Formula, Symmetry, System, Method, Remark, Result
baddeleyite-type hafnium dioxide, -, "Ti-for-Hf substitution next to a Sn-for-Hf substitution (TiHf–SnHf), q = 0", DFT-r2SCAN, -, "Bader charge of one O atom 1.2 Å from the defect center -1.24 e; Bader charge of one O atom 1.3 Å from the defect center -1.24 e; Bader charge of one O atom 2.4 Å from the defect center -1.22 e; avg. Bader charge (2 O sites, 2.6 Å from defect center) -1.31 e; Bader charge of one O atom 2.7 Å from the defect center -1.33 e; Bader charge of one O atom 3.0 Å from the defect center -1.31 e"
sapphire (aluminium oxide), -, "Cu interstitial next to a Ga-for-Al substitution (Cu(i)–Ga(Al)), charge 0, spin 1/2, about C3 symmetry, nucleus: O with 4 Al at 1.81 to 1.99 Å, 4.33 Å from the atom with the most spin, mean of 3 alike", r²SCAN on HSE06 geometries, this charge is never the stable one, Voronoi spin population of the atom 0.005 electrons
monoclinic indium gallium zinc oxide (InGaZnO4), No. 10, "N interstitial (N(i)), Ga and Zn ordered in rows, charge 0, spin 1/2, about Cs symmetry, nucleus: O with 2 Ga at 1.94 to 2.00 Å and 2 Zn at 1.96 Å, 2.59 Å from the atom with the most spin", PBEsol on HSE06 geometries, -, Fermi contact hyperfine coupling a_iso of ¹⁷O 3.23 MHz; ¹⁷O anisotropic hfi parameter (A∥ − a)/2 -1.29 MHz; ¹⁷O C_Q 1.60 MHz; Voronoi spin population of the atom 0.004 electrons
a-In-Zn-O (cation ratio In:Zn = 5:1), -, "O atom (bonded to 3 In and 1 Zn; 2.98 Å from the defect) at an O vacancy holding two H (charge 0; as two H on metals; the missing O was bonded to 3 In; nearest metals In at 2.0 Å, In at 2.1 Å, In at 2.2 Å, In at 3.3 Å and Zn at 3.3 Å)", DFT-r2SCAN, such values missed their lab check; a learned potential made the glass, ¹⁷O quadrupole coupling constant (C_Q) -2.06 MHz; asymmetry parameter of the nuclear quadrupole interaction 0.76
zinc-blende gallium(III) arsenide, No. 216, "C interstitial (C(i)), charge 0, Cs but nearly C2v symmetry, local vibrational mode: the highest of 2, mainly a stretch of As-C", HSE06 at r²SCAN's lattice, the ground state's spin is unsure, harmonic frequency calculated in the 64-atom host supercell with one k-point 791 1/cm
"Cu(111) loaded with 9.1 Cl per nm², starting from the bare surface", -, "one impact of a neutral 25 eV Ar atom, θ = 0°, aim point 0.1 Å from the topmost Cu atom, impact parameters 1.83 Å to Cl at 1.6 Å above the top and 1.97 Å to Cl at 1.6 Å above the top, T = 0 K, depth positive below the host's topmost atom and negative above", r²SCAN molecular dynamics, "one trajectory, not a mean", total kinetic energy of the slab atoms after 1.2 fs 0.00 eV; total kinetic energy of the slab atoms after 7.1 fs 0.00 eV; total kinetic energy of the slab atoms after 13.1 fs 0.01 eV; total kinetic energy of the slab atoms after 19.3 fs 0.21 eV; total kinetic energy of the slab atoms after 26.5 fs 2.06 eV; total kinetic energy of the slab atoms after 38.6 fs 11.51 eV
the reaction Cu(P(CH3)3)(acac)* → Cu(P(CH3)3)* + acac* on Al-terminated θ-CuAl2(001) precovered with 21.9 Cu per nm², -, "1.83 nm² cell, acac: acetylacetonate", rev-vdW-DF2, the saddle has no imaginary mode on a rigid slab; the surface itself rearranges; counts from the reactant's rearranged layer; the layer is metastable, "stretched Cu-O bond length in the TS geometry (bond breaking) 2.36 Å; net Bader charge of the adsorbate at the transition state -0.28 e; ZPE correction to E_a,fwd -0.02 eV"
polar orthorhombic (Pca21) Hf0.5Zr0.5O2 with Sr on 6.25% of the cation sites and compensating vacancies on 3.12% of the O sites, -, "(001) film at 0% biaxial strain, one quasi-random Hf15Zr15Sr2O62 cell, uniform polarization reversal with the polar and spacer layers swapping roles", HSE06 on r²SCAN+rVV10 geometries, not checked against measurements, activation barrier for ferroelectric switching 56.5 meV per formula unit
O vacancy with 2 N in place of 2 O beside it near the interface of monoclinic HfO2(001) on amorphous SiO2, -, d = 0.7 Å from interface 1 into m-HfO2, HISS, one site in one model; a metastable level in HSE06; involves a charge at which two N have bonded as N2 or its anion; the defect moves or rebonds away from this site; the same calculation in HSE06 missed its lab check, CTL (+5/+4) relative to the m-HfO2 VBM 2.58 eV
cubic Sc2O3, Ia-3, P on O's site, DD-RSH-CAM, -, "nearest-neighbour P–O distance, charge state +7 1.51 Å; distance of the P atom from the lattice site, charge +7 2.19 Å"
the aqueous equilibrium [Co(H2O)6]²⁺ + C9H6NO⁻ ⇌ [Co(C9H6NO)(H2O)4]⁺ + 2 H2O, -, "ligand, in any protonation state: 8-hydroxyquinolinate", PBE0-D3(BJ)/SMD//B3LYP-D4 with 12 explicit outer waters, the same calculation in ωB97M-V/SMD missed its lab check; the method's mean absolute error on like measurements is 3.3 log units, binding constant expressed as log10 K at 25 °C 13.7
N on Ge's site with added H near the interface of pseudomorphic Si0.5Ge0.5 on Si(001), -, "in the Si0.5Ge0.5, 3.1 Å away from interface 1", DFT-r2SCAN, one site in one model; the passivant doesn't stay bonded at the defect; the same calculation in HSE06 missed its lab check, thermodynamic charge-state transition energy (0/-1) from the valence band top of Si0.5Ge0.5 0.25 eV
GaN, P63mc, "recoiling N atom, wurtzite structure, bonded to 4 Ga, 192-atom cell at 0 K, kicked along [-0.37 1 -0.63 0.32], 20° from pointing at a bonded neighbour, on a line that passes 0.7 Å from the Ga atom 1.8 Å ahead, one trajectory after a recoil of 29.7 eV", r²SCAN molecular dynamics, -, PKA kinetic energy at t = 26.46 fs 4.71 eV; PKA kinetic energy at t = 38.42 fs 0.77 eV; PKA kinetic energy at t = 58.59 fs 0.91 eV; PKA kinetic energy at t = 88.31 fs 1.11 eV; PKA kinetic energy at t = 132.05 fs 0.75 eV; PKA kinetic energy at t = 195.97 fs 0.33 eV
3C-carborundum, No. 216, "Ni-for-C substitution (NiC), uncharged", r²SCAN + T-matrix, not checked against measurements, "f_res,min from the phonon scattering phase shifts, sharp or broad resonance 3.4 THz"
cubic aluminium arsenide (AlAs), No. 216, "perfect screw dislocation, Burgers vector 1/2⟨110⟩, line along ⟨110⟩, core structure: shuffle set, in the middle of a six-membered ring, dipole array with cores 20 Å apart", HSE06 on r²SCAN geometries, not checked against measurements, "total dislocation energy per unit length, core plus elastic 0.799 eV/Å"
reaction RhCp(CO)2* → Rh(cyclo[CCHCHCHCH])(CO)2* + H* on Rh(111) precovered with 5.7 CO per nm², -, slab cell with a surface area of 1.57 nm², harmonic transition-state theory on rev-vdW-DF2, "this method missed its lab check on clean surfaces' barriers; a ligand is bound by another atom than usual; an adsorbate's ring lies on the surface, and has nearly left its metal; the barrier may be too high, as the path starts above the reactants' lowest state", "log10 of the reverse rate constant in s⁻¹ at 300 °C, per site at unit coverages 2.9"
an N vacancy with added O near the interface of pseudomorphic Al0.25Ga0.75N on GaN(0001), -, "1.0 Å into the Al0.25Ga0.75N from interface 1, the Ga face, (0001), of GaN against Al0.25Ga0.75N", DFT-HSE06, one site in one model, "total spin moment in charge state +1 0.00 μB; shortest bond length of the O atom, to Ga, charge state +1 2.027 Å; IAO partial charge on O (charge state +1) -0.70 e"
clean InAs(110), -, "adsorbed product of the step HfCl4 → HfCl3* + Cl*, adsorbate coverage of 0.64 per nm²", r²SCAN on r²SCAN+rVV10 geometries, the product may have lower forms, "vacuum level (VL) shift due to the adsorbate, referenced to the adsorbate-free surface 0.22 eV"
amorphous In-Ga-Zn oxide (In:Ga:Zn = 3:1:1), -, "O atom (bonded to 3 In and 1 Zn; 3.45 Å from the defect) at an O vacancy (charge +2; the missing O was bonded to 3 In; nearest metals In at 2.4 Å, In at 2.5 Å, In at 3.0 Å, Zn at 3.1 Å and In at 3.2 Å)", DFT-r2SCAN, "not checked against measurements; a learned potential made the glass; without the cell's charged background, about 0.2 eV higher per unit of positive charge; with the core hole its sign may differ", initial-state ΔBE(O 1s) vs. the O mean in the defect-free film -0.08 eV; initial-state O 1s core-level binding energy shift relative to the same atom in the defect-free structure 0.13 eV
amorphous In-Ga oxide (In:Ga = 1:1), -, "Ga atom (bonded to 5 O; to 4 O without the defect; 3.33 Å from the defect) at an O vacancy (charge +2; the missing O was bonded to 2 In and 1 Ga; nearest metals In at 2.3 Å, In at 2.4 Å, Ga at 3.3 Å, In at 3.4 Å and In at 3.6 Å)", DFT-r2SCAN, such values missed their lab check; a learned potential made the glass, gallium-71 quadrupolar coupling C_Q 28.8 MHz; asymmetry parameter of the nuclear quadrupole interaction 0.58
beta-trisilicon tetranitride, -, "O interstitial next to an O interstitial (O(i)–O(i)), total magnetic moment 0 μB for q = -2 and 1 μB for q = -3, metastable configuration at q = -2", DFT-HSE06, a lower electronic state was found; one charge is never the lowest (negative U); the pair isn't bound at some charges; from an extrapolated curve; such values missed their lab check, "Franck–Condon relaxation energy in charge state -3 after a vertical transition from charge state -2 3.99 eV; Huang–Rhys factor in charge state -3, starting from the geometry of charge state -2 96"
"(C, O)-codoped wurtzite Al0.75Sc0.25N (4.17% and 4.17% of anion sites, respectively)", -, "0 GPa, one Al36Sc12C2N44O2 quasirandom supercell, spatially uniform +P to −P switching through P6_3/mmc", HSE06 on r²SCAN+rVV10 geometries, not checked against measurements, activation barrier for ferroelectric switching 112.0 meV per formula unit
InAlP2 in space group P-4m2 doped to 3.4×10²⁰ cm⁻³ with O on the P sublattice (1.56% of sites), -, "ordered alloy, periodic dopants in charge state q = 0, undoped lattice parameters from r2SCAN, w/o SOC", LAK on r²SCAN geometries, not checked against measurements, "E_C at 0.21 of ΓZ minus E_CBM (undoped host) 0.137 eV; doping-induced change in the energy of the conduction valley at 0.21 of the way along Γ→Z relative to the CBM -0.018 eV; height of the R conduction valley above the conduction band minimum, undoped host 0.323 eV; change on doping in the energy of the conduction valley at R relative to the band edge 0.028 eV"
"substrate-free Hf0.5Zr0.5O2 film with a thickness of 6 cation layers, cut parallel to the (001) plane of the polar Pca21 crystal", -, "polar along c, Hf and Zr alternating plane by plane, 1×2 supercell, 2 OH⁻ added to the positive end and 2 H⁺ added to the negative end of the polarization, 1 Ba replacing Hf and 1 missing O per 53 Å² cell, dopants placed in the outermost cation layer at the negative end", r²SCAN on r²SCAN+rVV10 geometries, the same calculation in r2SCAN+rVV10 missed its lab check; includes a rearrangement of a face with the dopants in the middle, "ΔE(Ba, middle → segregated site), negative if favorable -2.517 eV per Ba"
hafnium zirconate (HfZrO4), No. 7, "Mg-for-Hf substitution next to a C-for-O substitution (MgHf–CO), polar orthorhombic phase, Hf and Zr in alternate (001) planes, charge +1, spin 1/2, on the O site with 2 Hf and 1 Zr at a mean 2.11 Å, about C1 symmetry, nucleus: O with 2 Zr at 2.10 to 2.30 Å and 2 Hf at 2.13 to 2.20 Å, 2.61 Å from the atom with the most spin", DFT-HSE06, this charge is never the stable one, ¹⁷O HFC principal value A_ii (lowest in magnitude) -8.59 MHz; principal component of A(¹⁷O) with the second-largest magnitude -8.69 MHz; largest-magnitude principal value of the ¹⁷O hyperfine tensor -19.1 MHz; core spin-polarisation contribution to A_iso(¹⁷O) 2.35 MHz
reaction Ir(EtCp)(cod)* → Ir(cod)* + (EtCp)* on Ir(211) precovered with 7.7 NH per nm², -, "1.82 nm² cell, cod: 1,5-cyclooctadiene", optB88-vdW//rev-vdW-DF2, the same calculation in rev-vdW-DF2 missed its lab check on clean surfaces' barriers; the saddle has no imaginary mode on a rigid slab; the clean surface was searched harder than the layer; DFT didn't follow the whole path; it binds differently on the clean surface, "TS energy shift, covered minus clean surface, gas-referenced 3.43 eV"
monoclinic ZrO2, P21/c, "Cl on O's site next to Si on Zr's site, charge 0, spin 1/2, on the O site with 3 Zr at a mean 2.09 Å, about C1 symmetry, nucleus: Zr with 7 O at 2.05 to 2.32 Å, 5.65 Å from the atom with the most spin", r²SCAN on HSE06 geometries, "hardly checked against measurements for such a metal; this charge is never the stable one; the orbital term is left out, and may be large; the isotropic part lacks core polarization; in a test radical the isotropic part was over 25% off the all-electron value", ⁹¹Zr dipolar hyperfine term T (A∥ = a_iso + 2T) 0.47 MHz
"single Ag adatom on bare CoSi2(111), ending in a Si-Co-Si trilayer", -, -, r²SCAN+rVV10, -, "shortest adatom–Si bond length at the global-minimum site 2.54 Å; height h at the preferred adsorption site, above the top atom of the clean surface 1.19 Å; atoms-in-molecules (AIM) charge at the lowest-energy site 0.03 e; unsigned Hirshfeld spin moment of the adatom in its ground-state adsorption site 0.00 μB"
Si-N bond scission by aqueous H3PO4 in SiF3-NHSiF3 (a model cluster for Si3N4), -, "associative pathway, 3 additional explicit waters, etchant concentration 1 mol/L", ωB97M-V/SMD//B3LYP-D4, this method missed its lab check; the change with temperature is unreliable; ωB97M-V's Si-N barriers are far below those from measured etch rates, Gibbs energy of activation at 80 °C taken as the largest increase from the reactants or any preceding minimum 44.7 kJ/mol; base-10 logarithm of the per-bond Eyring rate in s⁻¹ at 80 °C and an etchant concentration of 1 mol L⁻¹ 6.3; Gibbs energy of activation at 160 °C taken as the largest increase from the reactants or any preceding minimum 55.5 kJ/mol; base-10 logarithm of the per-bond Eyring rate in s⁻¹ at 160 °C and an etchant concentration of 1 mol L⁻¹ 6.3
HBr on fluorinated cubic bixbyite Y2O3(111) at 9.3 F nm⁻², -, "not dissociated, surface concentration 0.52E14 cm-2", HSE06-D3//r²SCAN+rVV10, "not checked against measurements; partly dissociated, with a bond stretched by over 18%; one of several forms of this termination; at best metastable, as a reacted form is lower in r2SCAN+rVV10; a bond of the surface opens", adsorption energy E_ads (negative = exothermic) -0.63 eV
Si(100)-(2×1) slab with one OH at the same end of every dimer in a row and one H at the opposite end, -, "C atom (in a molecule with no bond to the surface; bonded to H and 2 N) of intact adsorbed imidazole, adsorbate coverage of 0.85 per nm²", r²SCAN ΔSCF on r²SCAN+rVV10 geometries, "the surface is metastable, as it has a lower form", "C 1s binding energy (referenced to the vacuum level of the adsorbate-free surface, calibrated to one measured line) 291.49 eV"
alpha-cristobalite SiO2 (101) surface carrying 4.9 × 10¹⁴ single silanols/cm², -, "band of the O-H stretch of OH bonded to Hf and Si (one mode per cell) at the reacting site after the step Hf-O-H* + SiMe3(NMe2) → Hf-O-SiMe3* + HNMe2 (earlier: HfCl4 binds at O-H and loses Cl as HCl, then H2O replaces the grafted group's Cl with OH, releasing HCl (three times)), 1.6 nm² per periodic cell", DFT-PBEsol, "not checked against measurements; another conformer than in r2SCAN+rVV10; a dipole slope is far from the other methods'; the product may have lower forms; rough, from few k-points", "integrated IR absorption intensity per cell, summed over both in-plane polarisations 170 km/mol"